First-principles data

| formula | symmetry | system | theory | calculated band gap [eV] |
|---|---|---|---|---|
| (11-20)-oriented PtBa surface | P6_3/mmc, hexagonal | 5.0 Å slab | HSE12 | 0.00 |
| Co2Fe2Ge | R-3m, rhombohedral | - | PBEsol+DMFT | 0.00 |
| (101)-oriented CuRu4Zr5 surface | P4/mmm, tetragonal | 12.6 Å slab | DFT-LDA | 0.00 |
| Zn2Be2TeS3 | Cm, monoclinic | - | evGW0@r2SCAN | 3.47 |
| (110)-oriented Ag2SiAs2 surface | I-42d, tetragonal | 7.2 Å slab | DFT (PBEsol) | 0.87 |
| (100)-oriented SnZn2GeAs4 surface | I-4, tetragonal | 5.7 Å slab | DFT (PBEsol) | 0.16 |
| (11-20)-oriented ZnNiIrBa surface | R3m, rhombohedral | 4.3 Å slab | HSE06 hybrid DFT | 0.00 |
| RbNaSe | P4/nmm | (100) surface, 7.2 Å film | MGGAC | 2.63 |